crystal	case	functional	remark	Ga 1s binding energy shift in the initial-state approximation, relative to the Ga mean in the pristine film [eV]	initial-state Ga 1s core-level binding energy shift relative to the same atom in the defect-free structure [eV]
a-InGaZnO4	Ga atom (bonded to 5 O; 3.99 Å from the defect) at an O vacancy holding two H (charge 0; as two H on metals; the missing O was bonded to 1 In and 2 Ga; nearest metals Ga at 2.0 Å, Ga at 2.0 Å, In at 2.4 Å, Zn at 2.9 Å and Zn at 3.0 Å)	r²SCAN	not checked against measurements; a learned potential made the glass; with the core hole its sign may differ	0.50	0.24
a-Ga2O3	Ga atom (bonded to 4 O; 3.94 Å from the defect) at interstitial H (charge -1; as H on metal; nearest metals Ga at 1.6 Å, Ga at 1.7 Å, Ga at 2.5 Å, Ga at 2.6 Å and Ga at 3.2 Å)	r²SCAN	not checked against measurements; a learned potential made the glass; usually not the lowest form at this charge; without the cell's charged background, about 0.2 eV higher per unit of positive charge; with the core hole its sign may differ	-0.36	-0.40